Calculated properties

NaV$_{2}$S$_{4}$ (P2/m) (at the lattice parameters of NaCr$_{2}$S$_{4}$) was studied in DFT-PBE, where its magnetic moment per atom equals 0.43 Bohr magnetons per atom.
CuCrS$_{2}$ (R3m) (+1% biaxial strain parallel to (0001)) was studied in PBEsol+U, where its magnetic moment per atom equals 0.75 Bohr magnetons per atom.
Within DFT-PBE, CrNiSe$_{2}$ (P-3m1) (5 GPa) is found to have a magnetic moment per atom of 0.56 Bohr magnetons per atom.
Within DFT-PBEsol, PtCo$_{2}$Ni (P3m1) (remark: doubtful) is found to have a magnetic moment per atom of 1.13 Bohr magnetons per atom.
Ta$_{4}$TiNbC$_{2}$N$_{4}$ (P3m1) was studied in DFT-PBE (remark: doubtful), where its magnetic moment per atom equals 0.05 Bohr magnetons per atom.
Measurements on unstrained CoFe (Pm-3m) find a saturation moment per atom of 2.4 μB (nearly complete atomic order). CoFe (Cmm2) (+4.5% biaxial strain in the (010) plane) was studied in WC, where its magnetic moment per atom equals 2.18 Bohr magnetons per atom.
Mn3Co3S8 (R-3m) (+2.4% biaxial strain in the (0001) plane, other dimensions held) was studied in BLYP, where its magnetic moment per atom equals 0.44 Bohr magnetons per atom.
Within DFT (LDA), Ba$_{2}$InReO$_{6}$ (Fm-3m) is found to have a magnetic moment per atom of 0.20 Bohr magnetons per atom.